Computed values

C2H6Cl5TaTe (Cmc21) | vdW-DF3-opt2 | calculated band gap E_g 1.85 eV
N-Nb2O5, +1% (001) biaxial strain | hybrid DFT (HSE06) | calculated band gap E_g 3.11 eV; vs observed: unstrained Nb2O5 (phase not stated): band gap 3.4 eV (approximate)
ZnCdMg2O4 (P3m1), +1.2% (0001) biaxial strain | HISS | calculated band gap E_g 3.04 eV
CdTeMoO6 (P21212) | hybrid DFT (HSE06) | calculated band gap E_g 4.32 eV; vs observed: CdTeMoO6 (tetragonal, P-421m): band gap 3.59 eV